Computed values

crystal, space group, system, theory, remark, result
TiVSi4, "P4/mmm, No. 123", -, r²SCAN, -, formation energy per atom -0.36 eV/atom
BaHgSnTe4, "Fdd2, No. 43", (100) facet, r²SCAN+rVV10, -, surface energy σ 0.43 J/m²
CuMoF5, "P-1, No. 2", -, r²SCAN+U, -, average volume per atom 13.9 Å^3/atom
Bi2SnTe5, C2/m, -, r²SCAN+rVV10, -, average volume per atom 33.9 Å^3/atom
Ca4NiIr3O14, "R-3m, No. 166", -, r²SCAN, -, average volume per atom 11.8 Å^3/atom
BaAu2O2, "I41/amd, No. 141", -, r²SCAN, -, net spin moment 0.00 μB/atom
MgMnTa2Se6, "P3, No. 143", -, r²SCAN+rVV10, the magnetic order is undecided, largest atomic magnetic moment 4.37 μB; μ_0M_s 0.03 T; absolute value of the spin polarization at E_F 11 %; magnetic energy difference ΔE = E_other − E_FM (lowest-energy other order) -22 meV per magnetic atom
Al6WO12, "R32, No. 155", (01-12) facet, r²SCAN, -, surface energy σ 1.89 J/m²